First-principles data

With HSE06@PBE, we obtain for a (112̄0)-oriented film of CdMgS₂ (film thickness ~8 Å, {110}-oriented with respect to the parent cubic axes, Se in place of the outermost S) an ionization potential of 6.6 eV.
Calculations on a neutral Ti vacancy (next to 6 N) in Ti3CN2 [P-3m1] (24-atom cell) with r2SCAN yield a density of states within about 0.4 eV of the Fermi level of 0.233 states/eV per atom.
With SevenNet-l3i5 (machine-learned potential), we obtain for a (0001)-oriented surface of hexagonal SnTi₃ (7.0-Å-thick slab) a surface energy of 1.1 J/m².
Calculations on the (100) surface of TlBiSSe [C2/m] (15.1 Å film) with SevenNet-l3i5 (machine-learned potential) yield a surface energy of 0.1 J/m².
Experimentally, Al0.5In0.5N (alloy, wurtzite, P63mc) has an optical gap of 2.56 eV (film, sputtered on sapphire, degenerate n-type 10^20-10^21 cm-3, Burstein-Moss shifted). With LAK, we obtain for InAlN2 [P3m1] a theoretical band gap of 1.8 eV.
Calculations on the (11-20) surface of MgZnO2 [P3m1] (6.6 Å film) with PET-OMat-S (machine-learned potential) yield a surface energy of 1.1 J/m².
With r2SCAN, we obtain for a neutral Nb-on-vanadium antisite defect in C₂NbV [P6̄m2, No. 187] (36-atom cell, chemical potentials of the pure elements) (remark: doubtful: it includes the strain energy of another functional's geometry) a formation energy of 0.2 eV.
With PBE+D3(BJ), we obtain for an As substitutional on S (next to 3 W) in S₂Se₂TaW [P3m1, No. 156] (site fraction 1/8) a lattice constant a of 3.305 Å, a lattice constant c of 12.27 Å, a mean distance from the doped site to its 3 nearest neighbours of 2.543 Å and a change in volume per atom of 0.251 %.
Calculations on Sb substituting for Si in MoSiC2 [P63mc] (1 in 8) with PBEsol (remark: doubtful: it includes the strain energy of another functional's geometry) yield a substitution energy of 2.9 eV.
With PBE+D3(BJ), we obtain for an As substitutional on Se (next to 3 Sn) in Se₄SnTa [P3̄m1, No. 164] (site fraction 1/16) a density of states within about 0.4 eV of the Fermi level of 0.387 states/eV per atom.
Calculations on Zn substituting for Al in InScAlN3 [P3m1] (1 in 4) with PBE yield a theoretical widest gap near the Fermi level of 1.613 eV and a theoretical gap between filled and empty levels of 0.000 eV.
In the lab, Na3Bi (P63/mmc) shows a formation enthalpy of -191 kJ/mol, or -0.494 eV/atom. Calculations on cubic trisodium bismuthide with PBE (remark: doubtful: it includes the strain energy of another functional's geometry) yield a formation energy of -0.4 eV per atom.